[rev-vdW-DF2] surface reaction RhCl(CO)₂_ads → Rh(CO)₂_ads + Cl_ads on Rh(111) with 15.9 × 10¹⁴ cm⁻² of preadsorbed Zn, cell cross-section 1.01 nm^2: length of the breaking Rh-Cl bond in the transition state = 3.29 Å, ν‡ (magnitude of the imaginary frequency, fixed slab) = 24 cm-1, Q_ads^TS (Bader, net) = -0.90 e, ZPVE correction to the forward barrier height = -0.01 eV